Computed values

Calculations on FeNiAl₂ (space group P4/mmm) with MACE-MPA-0 (machine-learned potential) yield a lowest zone-centre optic mode frequency (negative when imaginary) of 169.4 cm-1. Calculations on Au₂AgZn₄ (space group R-3m) (using the Au₂CuZn₄ cell parameters) with DFT-PBEsol yield an electronic density of states near the Fermi level (within about 0.2 eV) of 0.249 states/eV per atom. Calculations on Cu₂CdSnTeS₃ (space group Cm) with WC (remark: doubtful: it includes the strain energy of another functional's geometry) yield a formation enthalpy of -0.4 eV/atom. Calculations on Sn3SiS8 (space group P-4) with DFT-r2SCAN yield a ρ of 3.284 g cm⁻³, an average nearest-neighbor distance of 2.291 Å, a lattice parameter along the a axis of 5.775 Å, a c-axis lattice parameter of 9.711 Å, a mean Si–neighbor distance (4 nearest neighbors) of 2.131 Å and a mean Sn–neighbor distance (4 nearest neighbors) of 2.413 Å. Calculations on TiNb₄AlC₂ (space group P-6m2) with MACE-MPA-0 (machine-learned potential) yield a formation enthalpy of -0.4 eV/atom. Calculations on ordered AlP₀.₄As₀.₄Sb₀.₂ (space group R3m) with DFT-HSE06 yield a computed Eg of 0.9 eV. Calculations on InAl₂PAs₂ (space group Cm) with DFT-r2SCAN yield a formation enthalpy of -0.6 eV/atom. Calculations on ordered Ba₀.₅Ca₀.₅As (space group P-6m2) (-1% uniaxial deformation along [1-100]) with DFT-PBEsol yield a lowest zone-centre optic mode frequency (negative when imaginary) of 94.83 cm-1. With DFT-HSE06, we obtain for Ra2SO (space group Imm2) a computed Eg of 2.8 eV. With DFT (LDA), we obtain for ordered Ge₀.₂₅Si₀.₇₅O₂ (space group C2/m) (using the SnSi₃O₈ cell parameters) a computed min. direct gap of 2.963 eV. With PET-OMat-S (machine-learned potential), we obtain for AgCr₄NiTe₈ (space group F-43m) a volume per atom of 26 Å3/atom. Calculations on Cu3Sc2AlO6 (space group C2/m) with r²SCAN-L (remark: doubtful: it includes the strain energy of another functional's geometry) yield a ΔE_mix vs. R-3m CuAlO₂ and R-3m CuScO₂ of 30.94 meV atom⁻¹.